Computed values

Ti impurity in a Σ3 [1-10](112) symmetric tilt boundary of FCC Al, boundary loaded with 1.28 solute atoms per nm² by RPBE (remark: the same calculation in r2SCAN missed its lab check) => impurity segregation energy at its preferred segregation site, relative to its preferred site in bulk aluminum (negative if bound) -0.12 eV
near-interfacial V_O defect (neighbor substitution: 2 Hf → 2 La) in the all-amorphous HfO2/In3GaZn2O8 heterostructure, z = 0.1 Å into amorphous HfO2, with z = 0 at interface 1 by DFT-r2SCAN (remark: one site in one model; shallow levels aren't counted) => stable charge state at the VBM of amorphous In3GaZn2O8 2 e, stable charge state at the CBM of amorphous In3GaZn2O8 0.00 e
fluorinated monoclinic ZrO2(-111), with 18.0 F per nm², top Zr atom (originally bonded to already come out onto the surface, 6.4 Å from its site, and has 6 F) carrying 1 NMe2 (the surface has 1 F fewer), in a rebuilt form of the surface, 1.33 nm² cell by r2SCAN+rVV10 (remark: includes a rearrangement of the surface; the surface has many rebuilt forms, and lower ones may exist; the surface is metastable, as it has a lower form) => Bader net atomic charge (NAC) of Zr 2.67 e, total ligand charge from Bader analysis -0.40 e, Zr atom outward displacement -0.50 angstrom, shortest zirconium–surface bond length 2.12 angstrom, number of surface bonds retained by the Zr atom 4
RhAl (Pm-3m), free-standing (100) slab, 1.94 nm thick,, conduction along [011] at 300 K, 13 layers of atoms, each face ending in aluminum by DFT-r2SCAN (remark: not checked against measurements; magnetic here, unlike the bulk, perhaps spuriously) => ballistic conductance per unit width at E − EF = -0.2 eV 11.6 G₀/nm, ballistic conductance per unit width at E − EF = -0.1 eV 12.3 G₀/nm, ballistic conductance per unit width at E − EF = +0.1 eV 13.9 G₀/nm, ballistic conductance per unit width at E − EF = +0.2 eV 15.0 G₀/nm